Q: What does r2SCAN+D3 give for wittichenite (BiCu$_3$S$_3$)?
A: The formation energy from the elements is -0.3 eV/atom.
In the lab, it shows a formation enthalpy of -209.9 kJ/mol (298 K, EMF).